[hybrid DFT (HSE06)] Hf2AgCu (P4mm), (110) surface, 9.4 Å film (remark: doubtful: it includes the strain energy of another functional's geometry): surface energy = 1.8 J/m2
[DFT-PBEsol] NbNiSn (P6_3/mmc): density of states within about 0.4 eV of the Fermi level = 0.861 states/eV per atom
[DFT (r2SCAN)] Sn3Si3N8 (Imm2): volume = 11 Å³/atom
[SevenNet-l3i5 (machine-learned potential)] HfTi2C2N(110) surface (I4mm), 6.6 Å film: surface energy = 1.7 J/m2
[hybrid DFT (HSE06)] YScAgCu (P4mm): density of states within about 0.2 eV of the Fermi level = 0.524 states/eV per atom, mean Fermi velocity = 5.004 10⁵ m/s
[DFT-PBEsol] Ti2MoAl5 (P4/mmm), Hf dopant on a Ti site (Hf_Ti) (site 2 of 2), 1 in 8: density of states within about 0.4 eV of the Fermi level = 0.712 states/eV per atom
[DFT (r2SCAN)] MgCd2S3 (Immm), P dopant on a S site (P_S) (site 2 of 2), 1 in 15: lattice constant a = 3.789 Å, lattice constant b = 5.401 Å, lattice constant c = 11.45 Å, mean distance from the doped site to its 6 nearest neighbours = 2.676 Å, change in volume per atom = 0.224 %
[DFT (r2SCAN)] AgGa2Se4 (P-42m), In substituting for Ag, 1 in 4: substitution energy = -2.0 eV
[OFR2] ZrMo3C2N2 (C2/m) (remark: doubtful: it includes the strain energy of another functional's geometry): formation energy = -0.6 eV/atom
[PBEsol+DMFT] ScTi2Co3 (P4/mmm), neutral Co-on-Ti antisite, 24-atom cell: largest lasting moment of a d shell in the paramagnet = 1.186 μB, largest instantaneous moment of a d shell = 1.687 μB
[HISS] CsKAgSb (Ama2): theoretical smallest direct gap = 1.997 eV
[optPBE-vdW] orthorhombic FeSi2, Ir dopant on a Fe site (Ir_Fe) (site 1 of 2), 1 in 8: theoretical widest gap near the Fermi level = 0.599 eV, theoretical gap between filled and empty levels = 0.000 eV; vs expt.: undoped FeSi2 (orthorhombic β, Cmce): band gap 0.85 eV (298 K, direct)
[MACE-MPA-0 (machine-learned potential)] Nb6Mo5Ru (Immm): volume = 17 Å³/atom
[DFT-PBEsol] Sr2RhPt3Si4 (P-4m2): density of states within about 0.4 eV of the Fermi level = 0.473 states/eV per atom
[DFT-PBEsol] URhAl (P-62m), Ni substituting for Rh (next to 6 Al and 3 U), 1 in 9: density of states within about 0.4 eV of the Fermi level = 1.739 states/eV per atom, spin polarisation near the Fermi level = 53.22 %, net spin moment of the cell = 15.84 μB, largest spin moment on one atom = 1.557 μB
[DFT (r2SCAN)] BaPtAl2 (R3m), (11-20) surface, 8.7 Å film: work function = 3.0 eV
[DFT-PBEsol] Pt2Sn5, (10-11) film, about 8 Å thick: work function = 4.2 eV
[DFT (r2SCAN)] CsVO3(010) surface (Pbcm), 12.1 Å film: electron affinity = 2.9 eV
[MACE-MPA-0 (machine-learned potential)] Sr2CdO3 (Immm): lowest optical phonon at the zone centre (negative if imaginary) = 88.32 cm⁻¹
[AM05] Heusler TiCu2Al, Fe dopant on a Ti site (Fe_Ti), 1 in 8: density of states within about 0.4 eV of the Fermi level = 0.497 states/eV per atom, spin polarisation near the Fermi level = -6.90 %, net spin moment of the cell = 4.172 μB, largest spin moment on one atom = 2.777 μB
[DFT (r2SCAN)] MnFe3N4 (I-42m): lattice constant a = 4.195 Å, lattice constant c = 8.443 Å
[optB88-vdW] Hf5AlSn2 (C2/c), neutral Hf vacancy (15-fold site), 32-atom cell, from the pure elements (remark: doubtful: it includes the strain energy of another functional's geometry): formation energy = 2.2 eV
[hybrid DFT (HSE06)] Y4TeSe2 (R-3m): density of states within about 0.4 eV of the Fermi level = 0.467 states/eV per atom
[DFT-PBEsol] Co2ZnAl3 (P4/mmm): lowest optical phonon at the zone centre (negative if imaginary) = 113.8 cm⁻¹
[DFT (r2SCAN)] CaAg2Ga(10-10) surface (R-3m), 5.2 Å film: mean distance to the nearest neighbour = 2.776 Å, distance between the film's outermost nuclei = 3.588 Å, shortest distance between two atoms = 2.604 Å
[DFT (LDA)] Zr3PAs (Cmcm): density of states within about 0.4 eV of the Fermi level = 0.659 states/eV per atom
[hybrid DFT (HSE06)] Hf3Co2Cu(110) surface (P4/mmm), 4.4 Å film: theoretical band gap = 0.0 eV
[DFT (r2SCAN)] HfTi2Pt2NiAl3 (Amm2) (remark: doubtful: the cell and its end members may not have kept one structure): energy of mixing from Hf3Pt2NiAl3 and Ti3Pt2NiAl3 in the P-62m structure = 11.95 meV/atom
[DFT-PBEsol] HfPt2Au(110) surface (P4/mmm), 9.7 Å film: theoretical band gap = 0.0 eV
[DFT (LDA)] 1T-Ta2CS2, free-standing 2D crystal, 2 layers: theoretical band gap = 0.0 eV
[DFT (r2SCAN)] Sn6Ge5Si (P3m1), neutral Ge monovacancy (V_Ge) (site 1 of 5), 36-atom cell: mean outward shift of the defect site's first shell of neighbours = -0.539 Å, largest shift of a host atom = 1.898 Å
[DFT-PBEsol] half-Heusler HfRhAs(110) surface, 12.7 Å film: surface energy = 1.9 J/m2